Calculated properties

RuNi₄Nb [F-43m] / DFT-r2SCAN / field gradient Vzz (Nb): 0.00 ×10²¹ V/m² / field gradient Vzz (Ni): 1.17 ×10²¹ V/m² / field gradient's asymmetry (Ni): 0.00 / quadrupole coupling size (Ni): 4.59 MHz / highest NQR line (Ni): 2.30 MHz / field gradient Vzz (Ru): 0.00 ×10²¹ V/m²
Nb₄GeC₂ [Cmcm] / DFT-r2SCAN / field gradient Vzz (Ge): -3.07 ×10²¹ V/m² / field gradient's asymmetry (Ge): 1 / quadrupole coupling size (Ge): 14.5 MHz / highest NQR line (Ge): 2.21 MHz / field gradient Vzz (C): -0.78 ×10²¹ V/m² / field gradient's asymmetry (C): 0.01
AgNd₃SiSe₇ [P6₃] / r2SCAN+rVV10 / field gradient Vzz (Ag): 16.0 ×10²¹ V/m² / field gradient's asymmetry (Ag): 0.00 / field gradient Vzz (Si): -0.89 ×10²¹ V/m² / field gradient's asymmetry (Si): 0.00
RbPO₃ [Pnma] / DFT-r2SCAN / field gradient Vzz (Rb): 5.19 ×10²¹ V/m² / field gradient's asymmetry (Rb): 0.58 / quadrupole coupling size (Rb): 16.8 MHz / highest NQR line (Rb): 8.85 MHz / field gradient Vzz (P): -8.51 ×10²¹ V/m² / field gradient's asymmetry (P): 0.55
YbCsS₂ [R-3m] / r2SCAN+rVV10 / field gradient Vzz (Cs): -18.4 ×10²¹ V/m² / field gradient's asymmetry (Cs): 0.00 / quadrupole coupling size (Cs): 1.53 MHz / highest NQR line (Cs): 0.328 MHz / field gradient Vzz (S): 1.73 ×10²¹ V/m² / field gradient's asymmetry (S): 0.10
AgNa₃Br₄ [Pm-3m] / r2SCAN+rVV10 / field gradient Vzz (Na): -0.025 ×10²¹ V/m² / field gradient's asymmetry (Na): 0.00 / quadrupole coupling size (Na): 0.064 MHz / highest NQR line (Na): 0.032 MHz / field gradient Vzz (Ag): 0.00 ×10²¹ V/m²
Ag₂BaSiSe₂S₂ [C2] / r2SCAN+rVV10 / field gradient Vzz (Si): 1.05 ×10²¹ V/m² / field gradient's asymmetry (Si): 0.39 / field gradient Vzz (Se): 22.0 ×10²¹ V/m² / field gradient's asymmetry (Se): 0.82 / field gradient Vzz (S): 9.41 ×10²¹ V/m² / field gradient's asymmetry (S): 0.81
ordered ZrFeRhGa₀.₅Al₀.₅ [P-4m2] / DFT-r2SCAN / field gradient Vzz (Fe): -6.28 ×10²¹ V/m² / field gradient's asymmetry (Fe): 0.21 / field gradient Vzz (Rh): -1.17 ×10²¹ V/m² / field gradient's asymmetry (Rh): 0.36 / field gradient Vzz (Ga): 1.06 ×10²¹ V/m² / field gradient's asymmetry (Ga): 0.00